DFT results

r2SCAN run on monoclinic ScHf2TiP4 (P2/m) finished: E_F-referenced center of mass of the occupied P 3p partial DOS = -4.07 eV
r2SCAN+rVV10 run on monoclinic La6Sb3AsS2 (C2/m) finished: E_F-referenced center of mass of the occupied Sb 5p partial DOS = -2.19 eV, As 4s orbital occupancy per atom = 1.5, E_F-referenced center of mass of the occupied As 4s partial DOS = -10.47 eV, As 4p orbital occupancy per atom = 3.8, E_F-referenced center of mass of the occupied As 4p partial DOS = -2.51 eV, S 3p orbital occupancy per atom = 4.6
r2SCAN run on cubic Cu3SbSe4 (P-43m) finished: E_F-referenced center of mass of the occupied Se 4p partial DOS = -3.76 eV
r2SCAN+rVV10 run on trigonal BaYb2Sb2 (P-3m1) finished: E_F-referenced center of mass of the occupied Sb 5s partial DOS = -9.35 eV, Sb 5p orbital occupancy per atom = 4.2, E_F-referenced center of mass of the occupied Sb 5p partial DOS = -2.45 eV
r2SCAN run on UCoSiC (P4/nmm) finished: E_F-referenced center of mass of the occupied Si 3p partial DOS = -4.11 eV, C 2p orbital occupancy per atom = 3.1, E_F-referenced center of mass of the occupied C 2p partial DOS = -3.04 eV
r2SCAN+rVV10 run on orthorhombic FrCuAm2S4 (Cmcm) finished: E_F-referenced center of mass of the occupied S 3p partial DOS = -3.00 eV
r2SCAN run on rhombohedral LaRhAs2 (R-3m) finished: E_F-referenced center of mass of the occupied As 4s partial DOS = -11.51 eV, As 4p orbital occupancy per atom = 3.4, E_F-referenced center of mass of the occupied As 4p partial DOS = -3.74 eV
r2SCAN+U+rVV10 run on monoclinic Rb2Cu3PaCl12 (C2/m) finished: E_F-referenced center of mass of the occupied Pa 5f partial DOS = -3.65 eV, Cl 3p orbital occupancy per atom = 5.4, E_F-referenced center of mass of the occupied Cl 3p partial DOS = -3.63 eV
r2SCAN+rVV10 run on La6Sb2As3Se (C2/m) finished: E_F-referenced center of mass of the occupied Se 4p partial DOS = -3.86 eV
r2SCAN+rVV10 run on CuIn2Se3S (P1) finished: E_F-referenced center of mass of the occupied Se 4p partial DOS = -2.50 eV, S 3p orbital occupancy per atom = 4.7, E_F-referenced center of mass of the occupied S 3p partial DOS = -2.79 eV
r2SCAN+rVV10 run on monoclinic La6Sb2AsSe3 (C2/m) finished: E_F-referenced center of mass of the occupied Se 4p partial DOS = -4.27 eV
r2SCAN+rVV10 run on Cu2SnTe3 (Fdd2) finished: E_F-referenced center of mass of the occupied Te 5s partial DOS = -12.06 eV, Te 5p orbital occupancy per atom = 4.5, E_F-referenced center of mass of the occupied Te 5p partial DOS = -3.62 eV
r2SCAN+rVV10 run on rhombohedral La8SnSb3Te4 (R-3m) finished: E_F-referenced center of mass of the occupied Sn 5p partial DOS = -1.37 eV, Sb 5s orbital occupancy per atom = 1.5, E_F-referenced center of mass of the occupied Sb 5s partial DOS = -9.23 eV, Sb 5p orbital occupancy per atom = 3.7, E_F-referenced center of mass of the occupied Sb 5p partial DOS = -2.37 eV, Te 5s orbital occupancy per atom = 1.6
r2SCAN+rVV10 run on hexagonal La3MnBi5 (P63/mcm) finished: E_F-referenced center of mass of the occupied Bi 6s partial DOS = -10.70 eV, Bi 6p orbital occupancy per atom = 3.5, E_F-referenced center of mass of the occupied Bi 6p partial DOS = -2.25 eV
r2SCAN run on monoclinic Cu5Ge2S7 (Cc) finished: E_F-referenced center of mass of the occupied S 3p partial DOS = -4.14 eV
r2SCAN+rVV10 run on monoclinic AgGe5Te6 (C2/m) finished: E_F-referenced center of mass of the occupied Te 5s partial DOS = -11.32 eV, Te 5p orbital occupancy per atom = 4.2, E_F-referenced center of mass of the occupied Te 5p partial DOS = -2.97 eV